First-principles data

formula & symmetry & functional & result \\
\hline
Lu2CaO4 & Cmcm & r2SCAN shifted to the HSE06 gap & RI (long-wavelength limit) 1.94; ε∞ 3.75; real refractive index (589 nm) 1.97; long-wavelength birefringence 0.067; birefringence at 589 nm 0.074; reciprocal dispersive power 46 \\
FeTb2LiO6 & R-3 & r2SCAN+U & nearest-neighbour Fe–O distance 1.84 Å; nearest-neighbour Li–O distance 1.99 Å; nearest-neighbour Tb–O distance 2.26 Å \\